r2SCAN+rVV10 run on a-Si₃N₄ slab terminated by NH₂ (4.3 nm⁻²) and NH (4.3 nm⁻²), reaction [C4H11N]* + HfCl4 → [C4H11N]·HfCl4* at a full inhibitor layer of butylamine (bound by BuNH2 → C4H11N*; 1.7 per nm²), 1.16 nm² cell (remark: not checked against measurements; its edge-sharing tetrahedra may be unusually reactive; one patch of a glass that a learned potential made; the reference layer relaxed to a lower form; the slab has a lower form) finished: E(adsorbed products) − E(separated reactants) = -1.54 eV
r2SCAN+rVV10 run on dicobalt hexacarbonyl tert-butylacetylene adsorbed on bare amorphous InGaZnO4, coverage 0.86 per nm², intact (remark: one small patch, and a learned potential made the glass) finished: shortest O_ads–Zn_surf bond distance = 2.25 Å, maximum adsorption-induced Co–C bond length change = -0.029 Å, maximum adsorption-induced C–O bond length change = 0.017 Å
PBE0-D3(BJ)//ωB97X-D3(BJ) run on CF₃CFCF₂CF₃⁻ formation by electron attachment to gas-phase C₄F₁₀ with loss of a neutral fluorine atom, parent molecule: decafluorobutane (remark: not checked against measurements) finished: 0 K thermochemical limit for the reaction = 2.26 eV
RPBE//rev-vdW-DF2 run on an adlayer of SiH3 on Ni-terminated δ-Ni2Si(100) (axes b < a < c), 1.05 nm² cell (remark: not checked against measurements) finished: mean energy of formation per adsorbate from SiH₄(g) and H₂(g) at 7.6 per nm² = -0.12 eV
ωB97M-V/SMD//B3LYP-D4 run on the intermediate in the aqueous cleavage of the Si-O bond of Si(OH)3-OSi(OH)3 (a cluster model of SiO2) by water (helped by H2PO4⁻), 3 further explicit waters, etchant at 1 mol/L, associative path; at this point: adduct finished: WBI(Si–O_leaving) = 0.48, intrinsic atomic orbital (IAO) charge on the Si center = 1.87 e, IAO atomic charge on the departing O atom = -1.00 e
DFT (r2SCAN) run on amorphous multicomponent oxide with In, Ga and Zn cations in a mole ratio of 4:2:3, O atom (bonded to 2 Ga and 1 Zn; 2.69 Å from the defect) at interstitial H (charge -1; as H on metal; nearest metals In at 1.8 Å, Ga at 2.3 Å, Ga at 2.7 Å, Zn at 2.8 Å and Zn at 3.0 Å) (remark: not checked against measurements; a learned potential made the glass; usually not the lowest form at this charge; without the cell's charged background, about 0.2 eV higher per unit of positive charge; with the core hole its sign may differ) finished: initial-state O 1s core-level binding energy shift relative to the O average in the defect-free film = 0.31 eV, initial-state O 1s core-level binding energy shift relative to the same atom in the defect-free structure = -0.10 eV
LAK on r2SCAN geometries run on amorphous multicomponent oxide with In, Ga and Zn cations in a mole ratio of 1:4:1, metal with the most spin at an O vacancy (charge +1) (remark: not checked against measurements; a learned potential made the glass; the isotropic part lacks core polarization; such forms are almost never the stable ones; some sites may ionize in a larger cell) finished: isotropic ⁶⁹Ga hyperfine coupling (mean over 23 sites where that is Ga) = 1914 MHz, isotropic ⁶⁹Ga hyperfine coupling (lowest of 23 sites where that is Ga) = 902 MHz, isotropic ⁶⁹Ga hyperfine coupling (highest of 23 sites where that is Ga) = 3574 MHz, scatter (1σ) of the isotropic ⁶⁹Ga hyperfine coupling (over 23 sites where that is Ga) = 719 MHz, isotropic ⁶⁹Ga hyperfine coupling (mean over the 19 sites where it's bonded to 3 O) = 1880 MHz, isotropic ⁶⁹Ga hyperfine coupling (mean over the 4 sites where it's bonded to 4 O) = 2076 MHz
r2SCAN on HSE06 geometries run on 4H-SiC, F interstitial complexed with B incorporated on the C sublattice, 4H polytype, charge +1, spin 1/2, on the quasi-cubic site of C, about Cs symmetry, nucleus: Si with 1 F at 1.68 Å and 3 C at 1.82 to 1.84 Å, 2.96 Å from the atom with the most spin (remark: the isotropic part lacks core polarization) finished: ²⁹Si isotropic hyperfine coupling constant = -6.96 MHz, A_dip(²⁹Si) (A∥ = A_iso + 2A_dip) = -1.44 MHz
r2SCAN+rVV10 with its own Born charges and ε∞ run on perovskite phase of SrTiO₃, stress-free, space group Cc, pseudocubic axes a ≤ b ≤ c, single domain at 0 K and fixed strain (remark: this method missed its lab check; functionals disagree on whether it's polar; the soft mode is very sensitive to the pseudopotentials; the cell is polar, so this may be a frozen ferroelectric's response; its symmetry isn't settled; omits the quantum motion that keeps real SrTiO3 non-polar) finished: static relative permittivity along the a axis = 435, total (electronic + ionic) dielectric constant along b = 720, c-axis static dielectric constant = 720
rev-vdW-DF2//r2SCAN+rVV10 run on pristine Ru(0001), HfCl4 adsorbed on a full inhibitor layer of benzaldehyde (bound by benzaldehyde → C7H5O* + ½ H2; 2.5 per nm²), 1.57 nm² cell (remark: not checked against measurements; the inhibitors move aside, over an unknown barrier) finished: ΔE_ads for the molecularly adsorbed state (negative = stable) = -1.03 eV
harmonic transition-state theory on r2SCAN+rVV10//rev-vdW-DF2 run on surface reaction BH₃_ads → BH₂_ads + H_ads on Rh(111) with 23.8 × 10¹⁴ cm⁻² of preadsorbed B, 1.01 nm² cell (remark: the same calculation in rev-vdW-DF2 missed its lab check on clean surfaces' barriers; the layer has a lower arrangement that the search missed; the surface itself rearranges; counts from the reactant's rearranged layer; the top may be too high, as its layer is in a higher form than the reactant's; the slab's lower magnetic state isn't used) finished: base-10 logarithm of the reactive sticking coefficient at 300 °C = 0.0
DFT (r2SCAN) run on C in Fd3̄m, O on C's site at the 90° Shockley partial, Burgers vector 1/6⟨112⟩, line along ⟨110⟩, glide plane (111), core structure: glide set, with the double-period reconstruction, one defect per 10.1 Å of line finished: d_min(O–X) in bulk, X = any neighboring atom, charge state 0 = 1.42 Å, Löwdin charge of O in the bulk, charge state 0 = -0.28 e, bulk defect relaxation volume (q = 0) = 4.3 Å3
CCSD(T)//PBE0-D3(BJ) run on gas-phase reaction MoF3(OH)2 → MoF2(OH)2 + F finished: ΔH_diss(298 K) of the bond = 424.3 kJ/mol
HSE06 on r2SCAN geometries run on amorphous multicomponent oxide with In, Ga and Zn cations in a mole ratio of 10:1:1, In atom (bonded to 6 O at 2.14 to 2.43 Å), defect-free, quenched sample 2 (remark: such values missed their lab check, which had only other elements; a learned potential made the glass; the sign means little, as η is near 1) finished: ¹¹⁵In C_Q = 196 MHz
r2SCAN+rVV10//rev-vdW-DF2 run on Ir-Al compound IrAl in Pm3̄m, (100)-oriented surface, outer planes as cut: Ir/Al/Ir/Al at depths of 0.0/1.5/3.0/4.5 Å (remark: not checked against measurements) finished: WF = 4.8 eV
RPBE on rescaled r2SCAN geometries run on Cu in Fm3̄m, Ta-Cl pair (Ta on Cu's site and Cl on Cu's site), 108-site supercell (remark: not checked against measurements; the interaction reaches far, so further shells and periodic images may matter; only an order of magnitude, with no vibrational entropy) finished: log₁₀ K_eq for the pairing reaction X + Y ⇌ XY at 100 °C (dilute limit, concentrations normalized per host atom) = 3.0, log₁₀ K_eq for the pairing reaction X + Y ⇌ XY at 400 °C (dilute limit, concentrations normalized per host atom) = 2.4